HSE06 run on Nb, Nb 3d5/2 core level finished: binding energy below the Fermi energy = 201.05 eV
r²SCAN run on Hg5Te4S (space group R3m), Hg 4f core level, reference: mercury, in space group 166 finished: binding energy below the Fermi energy = 99.94 eV, core-level shift = 0.04 eV, initial-state component of the XPS chemical shift = -0.28 eV, relaxation contribution to the binding energy shift = 0.32 eV
r²SCAN run on tetragonal La2Sb (space group I4/mmm, #139), Sb 3d core level, reference: antimony, in space group 166 finished: binding energy below the Fermi energy = 527.43 eV, core-level shift = -0.77 eV, initial-state component of the XPS chemical shift = -1.00 eV, relaxation contribution to the binding energy shift = 0.23 eV
r²SCAN run on tetragonal Ag3SbSe4 (space group I-42m, #121), Sb 3d core level, reference: antimony, in space group 166 finished: binding energy below the Fermi energy = 529.34 eV, core-level shift = 1.14 eV, initial-state component of the XPS chemical shift = 0.71 eV, relaxation contribution to the binding energy shift = 0.43 eV
r²SCAN run on Ca3Cu8Sn4 (space group P63mc), Ca 2p core level, reference: calcium, in space group 225 finished: binding energy below the Fermi energy = 345.44 eV, core-level shift = -0.76 eV, initial-state component of the XPS chemical shift = -1.09 eV, relaxation contribution to the binding energy shift = 0.33 eV
r²SCAN run on MnPdGe (space group P-62m), Pd 3d core level, reference: palladium, in space group 225 finished: binding energy below the Fermi energy = 336.91 eV, core-level shift = 1.83 eV, initial-state component of the XPS chemical shift = 1.21 eV, relaxation contribution to the binding energy shift = 0.62 eV
r²SCAN run on YWGe3 (space group P63/mmc), Ge 3d core level, reference: germanium, in space group 227 finished: binding energy below the Fermi energy = 29.23 eV, core-level shift = -0.13 eV, initial-state component of the XPS chemical shift = 0.20 eV, relaxation contribution to the binding energy shift = -0.33 eV
r²SCAN run on tetragonal TiNiPtZn (space group I-4m2, #119), Ti 2p core level, reference: titanium, in space group 194 finished: binding energy below the Fermi energy = 454.54 eV, core-level shift = 0.74 eV, initial-state component of the XPS chemical shift = 0.75 eV, relaxation contribution to the binding energy shift = -0.01 eV
r²SCAN run on hexagonal ThRhAl (space group P-62m, #189), Al 2p core level, reference: aluminium, in space group 225 finished: binding energy below the Fermi energy = 71.85 eV, core-level shift = -0.85 eV, initial-state component of the XPS chemical shift = -0.91 eV, relaxation contribution to the binding energy shift = 0.07 eV
r²SCAN run on cubic Y3Al (space group Pm-3m, #221), Y 3d core level, reference: yttrium, in space group 194 finished: binding energy below the Fermi energy = 155.56 eV, core-level shift = -0.24 eV, initial-state component of the XPS chemical shift = -0.13 eV, relaxation contribution to the binding energy shift = -0.11 eV
r²SCAN run on hexagonal CePt3Al2 (space group P6/mmm, #191), Pt 4f core level, reference: platinum, in space group 225 finished: binding energy below the Fermi energy = 72.27 eV, core-level shift = 1.20 eV, initial-state component of the XPS chemical shift = 0.60 eV, relaxation contribution to the binding energy shift = 0.60 eV
r²SCAN run on Ti2InN (space group P63/mmc), N 1s core level, reference: TiN, in space group 225 finished: binding energy below the Fermi energy = 397.61 eV, core-level shift = 0.44 eV, initial-state component of the XPS chemical shift = 0.35 eV, relaxation contribution to the binding energy shift = 0.09 eV
r²SCAN run on orthorhombic Nb2C (space group Pnma, #62), C 1s core level, reference: graphite, in space group 194 finished: binding energy below the Fermi energy = 282.32 eV, core-level shift = -2.08 eV, initial-state component of the XPS chemical shift = -0.93 eV, relaxation contribution to the binding energy shift = -1.15 eV
r²SCAN run on monoclinic Nb6C5, C 1s core level, reference: graphite, in space group 194 finished: binding energy below the Fermi energy = 282.95 eV, core-level shift = -1.45 eV, initial-state component of the XPS chemical shift = -0.17 eV, relaxation contribution to the binding energy shift = -1.27 eV
r²SCAN run on tetragonal Mo3B2 (space group P4/mbm, #127), B 1s core level, reference: ZrB2, in space group 191 finished: binding energy below the Fermi energy = 188.09 eV, core-level shift = 0.19 eV, initial-state component of the XPS chemical shift = 0.50 eV, relaxation contribution to the binding energy shift = -0.31 eV
HSE06 run on cubic In3S4 (space group Fd-3m, #227), S 2p3/2 core level finished: binding energy below the Fermi energy = 162.00 eV